Formula	System	Method	Remark	²H NMR quadrupolar coupling parameter C_Q [MHz]	Quadrupolar asymmetry
amorphous InGaZnO4	H atom (of a hydroxyl; nearest O at 0.978 and 1.97 Å; its O has Zn at 1.96 Å (which has 5 O), Zn at 2.10 Å (4 O), In at 2.25 Å (5 O)) at interstitial H (charge -1; as a hydroxyl; nearest metals Zn at 2.4 Å, In at 2.6 Å, In at 2.6 Å, Zn at 2.8 Å and In at 3.2 Å)	HSE06 on r2SCAN geometries	such values missed their lab check, which had only other elements; a learned potential made the glass; it may ionize in a larger cell; metals trap two of the electrons, and in HSE06 such forms are almost never as stable as charge +1; includes a lasting rearrangement of the glass	0.258	0.06